Compound	Space group	Case	Theory	Remark	Result
Be2SnSiAs4	I-4	Si_Be, Wyck. 2a, frac. coords. 0 0 0	r²SCAN with HSE06 band edges	further charges may be stable	(+2/+1) defect level above the top of the valence band 1.20 eV; (+2/+1) defect level below the bottom of the conduction band 0.12 eV; (+1/0) defect level above the top of the valence band 1.29 eV; (+1/0) defect level below the bottom of the conduction band 0.03 eV
alpha-Al2O3	R-3c	Ge_Al-v_O pair	DFT-r2SCAN	Ge_Al–v_O(-3) can rearrange into a lower defect; Ge_Al–v_O can rearrange into a lower defect; some electrons of Ge_Al(-3) may be the host's own	E_bind for Ge_Al[-3] + v_O[0] -> (Ge_Al–v_O)[-3] (isolated defects minus complex) 3.47 eV
Y3Mg3Ir2Pd	P-62m	(11-20) surface, half a layer of Mg termination above 2 Mg and, on the other side, half a layer of Mg termination above 2 Y	DFT-r2SCAN	-	surface energy γ̄ (mean of top and bottom surfaces) 1.19 J m⁻²; average isotropic surface stress (positive = tensile) 1.8 N/m
La3Ta2N5Se2	I4/mmm	(1 1 0) surface, half a layer of N termination above La3Ta2NSe2, from the bulk band edges	DFT-HSE06	-	IP 5.24 eV
zinc-blende AlAs	-	interstitial Ar (Ar_i) diffusion, neutral	CCSD(T) embedded in RPA+	-	migration energy for three-dimensional diffusion 1.19 eV
Sr2YGaS5	Cmc21	(1 0 0) surface, Sr2YGaS5 termination above Sr2YGaS5, from the bulk band edges	DFT-r2SCAN	-	electron affinity (EA) 3.17 eV
YAuGe	P63mc	(10-10) surface, AuGe termination above 2 Y	DFT-r2SCAN	-	outward relaxation of surface Au atoms relative to the slab center -0.15 Å; outward relaxation of surface Ge atoms relative to the slab center 0.01 Å
HfO2	Pca21	F on O's site next to a vacancy of Hf	DFT-r2SCAN	F_O–v_Hf(-5) may not be converged; F_O–v_Hf can rearrange into a lower defect	metastable (-4/-5) defect level above the top of the valence band 5.17 eV
Ge4SeS3	P-1	Ga_Ge, Wyckoff 2i, x = 0.38, y = 0.25, z = 0.88, growth conditions giving the defect its lowest formation energy	r²SCAN+rVV10 with HSE06 band edges	-	formation energy ΔE_f with the Fermi level at the center of the bandgap 0.86 eV
CaSe2O5	Pbca	La_Ca	r²SCAN with HSE06 band edges	further charges may be stable	ZPL energy for hole capture by the 0 charge state 2.73 eV; d_FC (hole capture, initial charge state 0) 1.88 eV; ⟨ħω⟩ (h⁺ capture, initial q = 0) 38 meV; lower bound on the Huang–Rhys factor S for hole capture in charge state 0 49.5; classical hole capture barrier (q = 0) 0.10 eV; PL peak position for radiative hole capture by the 0 charge state 0.85 eV
Cu2Ga2SeS3	C2	(1 1 -1) surface, Cu termination above GaS2, from the bulk band edges	DFT-HSE06	-	electron affinity (EA) 3.95 eV
BaAg2VSe3S	P1	(1 0 0) surface, half a layer of Ba termination above S	r²SCAN+rVV10	-	workfunction 3.36 eV